Calculated properties

r2SCAN+U and HSE06 run on NaFe(SO4)F·2H2O [P21/m, #11] finished: highest polar longitudinal frequency = 3636 cm-1
r2SCAN and HSE06 run on CuMg2(PO4)2 [P-1, #2] finished: highest polar longitudinal frequency = 1203 cm-1
DFT-r2SCAN run on Al2TeO6 [P42/mnm] finished: highest polar longitudinal frequency = 861 cm-1
r2SCAN+U and r2SCAN+U+rVV10 run on C4H14N2O10Te2V2 [P-1, #2] finished: highest polar longitudinal frequency = 3372 cm-1
DFT-r2SCAN run on Rb2B12H12 [Fm-3, #202] finished: highest polar longitudinal frequency = 2576 cm-1
r2SCAN+rVV10 and HSE06 run on CsFeS2 [Immm, #71] finished: highest polar longitudinal frequency = 401 cm-1
DFT-r2SCAN run on InNbO4 [Pnc2, #30] finished: highest polar longitudinal frequency = 809 cm-1
r2SCAN+rVV10 and HSE06 run on MnInAlSe4 [I-4, #82] finished: highest polar longitudinal frequency = 384 cm-1
r2SCAN and r2SCAN+rVV10 run on ZrGeTeSe3 [Cmc21, #36] finished: highest polar longitudinal frequency = 276 cm-1
DFT-r2SCAN run on ThB4O8 [C2/c, #15] finished: highest polar longitudinal frequency = 1273 cm-1
DFT-r2SCAN run on Na3NpO4(OH)2 [Fdd2, #43] finished: highest polar longitudinal frequency = 3665 cm-1
r2SCAN+rVV10 and HSE06 run on C8H2Mn2O6 [R-3, #148] finished: highest polar longitudinal frequency = 3193 cm-1